Task: estimate the r2SCAN result for the aluminum–yttrium complex (Al(La)–Y(La)) in hexagonal La2O3 (charge 0) (remark: such values missed their lab check, which had only other elements).
Answer: initial-state La 3d binding-energy shift from the perfect crystal (one atom 3.2 Å from the defect's centre) 0.12 eV, initial-state La 3d binding-energy shift from the perfect crystal (one atom 3.3 Å from the defect's centre) 0.05 eV, initial-state La 3d binding-energy shift from the perfect crystal (one atom 4.4 Å from the defect's centre) 0.20 eV, initial-state La 3d binding-energy shift from the perfect crystal (one atom 4.5 Å from the defect's centre) 0.16 eV, initial-state La 3d binding-energy shift from the perfect crystal (one atom 5.0 Å from the defect's centre) -0.19 eV and initial-state La 3d binding-energy shift from the perfect crystal (one atom 5.3 Å from the defect's centre) 0.18 eV